Simulation summary

With r2SCAN+rVV10, we obtain for Sr3CaIr [C2/c, #15] a product of resistivity and electron mean free path along the least favourable axis of 43.4 ×10⁻¹⁶ Ω m².
With r2SCAN, we obtain for Y5Sc4Ir4 [I4/m, #87] a product of resistivity and electron mean free path along the least favourable axis of 27.6 ×10⁻¹⁶ Ω m².
With r2SCAN, we obtain for Li2Ta3N5 [C2/m, #12] a product of resistivity and electron mean free path along the least favourable axis of 38.3 ×10⁻¹⁶ Ω m².
Calculations on NiCu2Au [I-4m2] with r2SCAN yield a product of resistivity and electron mean free path along the least favourable axis of 9.27 ×10⁻¹⁶ Ω m².